[PBEsol on HSE06 geometries] wurtzite AlN (space group P6_3mc, no. 186), substitutional hafnium on the aluminum site neighboring substitutional scandium on the aluminum site, charge 0, spin 1/2, about C1 symmetry, nucleus: Al with 4 N at 1.88 to 1.89 Å, 5.32 Å from the atom with the most spin (remark: the isotropic part lacks core polarization): isotropic ²⁷Al HFCC = 22.5 MHz, b(²⁷Al) = (A_∥ − A_iso)/2 = 0.79 MHz
[PBEsol on HSE06 geometries] alpha-Al2O3, substitutional technetium on the aluminum site, charge 0, spin 1, about C1 symmetry, nucleus: Al with 6 O at 1.85 to 1.99 Å, 3.53 Å from the atom with the most spin (remark: the isotropic part lacks core polarization): isotropic ²⁷Al HFCC = 8.67 MHz, b(²⁷Al) = (A_∥ − A_iso)/2 = 0.92 MHz